Q: What does DFT (PBEsol) give for CdGa4Bi4Te in R3m (+3% biaxial strain in the (11-20) plane, other dimensions held)?
A: The lowest optical phonon frequency at Γ (imaginary shown as negative) is 21.81 cm⁻¹.

Q: What does HSE06 hybrid DFT give for MgCuAl4 in C2/m?
A: The lowest optical phonon frequency at Γ (imaginary shown as negative) is 58.18 cm⁻¹.

Task: estimate the r2SCAN+rVV10 result for TaTi3Se6Te2 in P2/m, monoclinic.
Answer: lowest optical phonon frequency at Γ (imaginary shown as negative) 25.68 cm⁻¹

Q: What does r2SCAN meta-GGA give for TaLaCa2O6 in C2/m, monoclinic?
A: The lowest optical phonon frequency at Γ (imaginary shown as negative) is -37.36 cm⁻¹, the average high-frequency dielectric constant is 4.116 and the static refractive index n(0) averaged over directions is 2.029.

Q: What does DFT (PBEsol) give for digallium pentatelluride in I4/m, tetragonal?
A: The lowest optical phonon frequency at Γ (imaginary shown as negative) is 60.07 cm⁻¹, the isotropic average of the lattice thermal conductivity tensor at room temperature is 2.469 W/m-K, the phonon thermal conductivity perpendicular to the c-axis at room temperature is 2.199 W/m-K, the κL,c(300 K) is 3.007 W/m-K and the direction-averaged lattice contribution to the thermal conductivity at room temperature with every element isotopically pure is 2.513 W/m-K.

Task: estimate the r2SCAN meta-GGA result for Cu2CdBaP2 in P-3m1, trigonal.
Answer: lowest optical phonon frequency at Γ (imaginary shown as negative) 77.70 cm⁻¹

Task: estimate the GFN1-xTB (tight binding) result for Ge7C in Amm2.
Answer: lowest optical phonon frequency at Γ (imaginary shown as negative) -95.85 cm⁻¹

Task: estimate the r2SCAN meta-GGA result for Hg2CdSSe2 in Cmc21, orthorhombic.
Answer: lowest optical phonon frequency at Γ (imaginary shown as negative) 19.90 cm⁻¹, isotropic average of the lattice thermal conductivity tensor at room temperature 0.556 W/m-K and direction-averaged lattice contribution to the thermal conductivity at room temperature with every element isotopically pure 0.557 W/m-K

Task: estimate the HISS result for Co3ZrSi2 in P6/mmm, hexagonal.
Answer: lowest optical phonon frequency at Γ (imaginary shown as negative) -59.07 cm⁻¹

Task: estimate the DFT-LDA result for AgYOS in R-3m, rhombohedral.
Answer: lowest optical phonon frequency at Γ (imaginary shown as negative) 84.45 cm⁻¹

Task: estimate the DFT (PBEsol) result for Cd7Sn in Fm-3m.
Answer: lowest optical phonon frequency at Γ (imaginary shown as negative) 39.74 cm⁻¹

Q: What does r2SCAN meta-GGA give for PtTa3Hf2 in R-3m, rhombohedral?
A: The lowest optical phonon frequency at Γ (imaginary shown as negative) is 82.93 cm⁻¹.

Task: estimate the HISS result for TaRh2Al in P4/mmm.
Answer: lowest optical phonon frequency at Γ (imaginary shown as negative) 132.6 cm⁻¹

Q: What does PET-OMAD-S (machine-learned potential) give for TaZrHf2Si2 in Fmm2, orthorhombic?
A: The lowest optical phonon frequency at Γ (imaginary shown as negative) is 99.76 cm⁻¹.

Task: estimate the DFT (PBEsol) result for MgHf3N4 in Pm-3m (+1.2% shear strain between [001] and [110]).
Answer: lowest optical phonon frequency at Γ (imaginary shown as negative) 138.9 cm⁻¹

Task: estimate the DFT (PBEsol) result for Sr2RuGa in R3m (+1.5% biaxial strain in the (0001) plane).
Answer: lowest optical phonon frequency at Γ (imaginary shown as negative) 74.12 cm⁻¹